Compound & System & Functional & Remark & Result \\
\hline
β-Si3N4(0001) with 6.0 OH and 6.0 NH per nm² & bis(ethylbenzene)molybdenum adsorbed, 1.50 nm² cell & r²SCAN+rVV10 & the slab has a lower form & change in the cell's dipole moment on adsorption (positive if its positive end points outward) 0.64 e Å; zero-point correction to the adsorption energy 0.04 eV; harmonic entropy of adsorption (250 °C, 1 bar) -197 J/(mol K) \\
amorphous Al2O3 with 7.2 OH per nm², carrying the product of Mo(MeCp)(CO)2(NO) → Mo(MeCp)(CO)(NO)* + CO & H2 adsorbed, slab cell with a surface area of 1.11 nm² & r²SCAN+rVV10 & one patch of a glass that a learned potential made; the slab has a lower form & change in the cell's dipole moment on adsorption (positive if its positive end points outward) 0.01 e Å; zero-point correction to the adsorption energy 0.06 eV \\
hydroxylated monoclinic HfO2(-111), with 2.3 terminal OH and 2.3 bridging OH per nm² & tricarbonyl(trimethylenemethane)ruthenium adsorbed, 1.31 nm² cell & r²SCAN+rVV10 & - & change in the cell's dipole moment on adsorption (positive if its positive end points outward) 0.49 e Å; zero-point correction to the adsorption energy 0.03 eV; harmonic entropy of adsorption (250 °C, 1 bar) -189 J/(mol K) \\
methylated amorphous SiO2 (a model of SiOCH), with 2.8 Si-CH3 and 1.4 OH per nm² & H2 adsorbed on a full inhibitor layer of butyltrihydroxysilane (bound by Si(nBu)(OH)3 → SiC4H11O3* + H*; 2.8 per nm²), 1.45 nm² cell & r²SCAN+rVV10 & one patch of a glass that a learned potential made; the slab may have a lower form & change in the cell's dipole moment on adsorption (positive if its positive end points outward) 0.05 e Å; zero-point correction to the adsorption energy 0.05 eV; harmonic entropy of adsorption (250 °C, 1 bar) -65 J/(mol K) \\
clean Cu(111) & H2O adsorbed on a full inhibitor layer of 1-hexyne (bound by BuCCH → C6H9* + ½ H2; 6.1 per nm²), slab cell with a surface area of 1.48 nm² & r²SCAN+rVV10 & includes a rearrangement of the surface & change in the cell's dipole moment on adsorption (positive if its positive end points outward) -0.15 e Å; change in work function on adsorption 0.19 eV; zero-point correction to the adsorption energy 0.08 eV; harmonic entropy of adsorption (250 °C, 1 bar) -135 J/(mol K) \\
TiN(111) surface with a full O monolayer at bulk-continuation N sites, one in three O present as O-H & (1,3-cyclohexadiene)(p-cymene)ruthenium adsorbed, slab cell with a surface area of 0.93 nm² & r²SCAN+rVV10 & crowded by its periodic images & change in the cell's dipole moment on adsorption (positive if its positive end points outward) 0.00 e Å; change in work function on adsorption 0.00 eV; zero-point correction to the adsorption energy 0.03 eV; harmonic entropy of adsorption (250 °C, 1 bar) -201 J/(mol K) \\